{"formula": "2H-AlN", "case": "titanium-zinc pair (Ti_Al–Zn_Al), charge 0, atom: Zn with 4 N at 2.00 to 2.07 Å, part of the defect", "xc": "r2SCAN", "ground-state Bader charge of Zn [e]": 1.08}
{"formula": "the reaction CH3CH2OH* → CH3CHOH* + H* on Mo(110) precovered with 2.3 (Cp) per nm²", "case": "1.75 nm² cell", "xc": "rev-vdW-DF2", "remark": "not checked against measurements", "reaction energy for separately adsorbed reactants and products [eV]": -0.43}
{"formula": "dissociation of adsorbed O3 into adsorbed O2 and O on CO-precovered Ir(111) (7.8 CO per nm²)", "case": "lateral cell area: 1.03 nm²", "xc": "r2SCAN+rVV10//rev-vdW-DF2", "remark": "the same calculation in rev-vdW-DF2 missed its lab check on clean surfaces' barriers; the layer rearranges into a higher form than its reference, and a lower one may exist; an adsorbed state may be short-lived; it may split as it lands; no saddle, as the path falls straight to the products; the top lies below the separated reactants or products", "peak energy of the proposed reaction pathway with respect to the adsorbed reactant [eV]": -0.06}
{"formula": "alpha-Al2O3", "case": "zirconium-hydrogen pair (Zr_Al–H_i), charge -2, spin 1, about C3 symmetry, nucleus: Al with 6 O at 1.83 to 2.02 Å, 3.44 Å from the atom with the most spin, mean of 3 alike", "xc": "PBEsol on HSE06 geometries", "remark": "not a gapped ground state in this method", "quadrupole coupling constant CQ(²⁷Al) [MHz]": -7.35, "net spin within the atom's Voronoi cell [electrons]": 0.005}